Computed values

Cr3BO6 (Pnma); r2SCAN+U; elastic shear modulus: 123 GPa; elastic modulus: 311 GPa
ZnGa2S4 (zinc gallium sulfide) (P-42m, no. 111); GGA-PBEsol; elastic shear modulus: 33 GPa; elastic modulus: 83 GPa